DFT results

Ni5Ge2 in P63cm | DFT-r2SCAN | N_3d(E_F) of Ni in states/(eV·Ni atom) 0.65 | N_4s(E_F) of Ge in states/(eV·Ge atom) 0.053 | N_4p(E_F) of Ge in states/(eV·Ge atom) 0.28
Mg4PdSn2 in Cmmm | DFT-r2SCAN | N_4d(E_F) of Pd in states/(eV·Pd atom) 0.18 | N_5s(E_F) of Sn in states/(eV·Sn atom) 0.039 | N_5p(E_F) of Sn in states/(eV·Sn atom) 0.61
Cr2MnNi9 in P4/mmm | DFT-r2SCAN | N_3d(E_F) of Cr in states/(eV·Cr atom) 1.71 | N_3d(E_F) of Mn in states/(eV·Mn atom) 0.25 | N_3d(E_F) of Ni in states/(eV·Ni atom) 0.88
Ta5AlGe2 in I4/mcm | DFT-r2SCAN | N_5d(E_F) of Ta in states/(eV·Ta atom) 0.25 | N_3p(E_F) of Al in states/(eV·Al atom) 0.029 | N_4s(E_F) of Ge in states/(eV·Ge atom) 0.002 | N_4p(E_F) of Ge in states/(eV·Ge atom) 0.045